Fe2CoPd in No. 123 by PBEsol (remark: doubtful) => density of states at the Fermi level 0.704 states/eV per atom
Bi2SbS3 in No. 164, at 1 GPa by LAK (remark: doubtful) => density of states at the Fermi level 0.480 states/eV per atom
Ba2TiRuO6 in No. 123 by PBE => density of states at the Fermi level 0.376 states/eV per atom, relative energy vs. the Fm-3m polymorph 15.62 meV atom⁻¹, Hill shear modulus 92.88 GPa, E_VRH 232.6 GPa, Voigt-Reuss-Hill Poisson ratio ν_VRH 0.252, polycrystalline longitudinal sound velocity 6.492 km/s
ZrCo2 in No. 227 by PBE => density of states at the Fermi level 1.274 states/eV per atom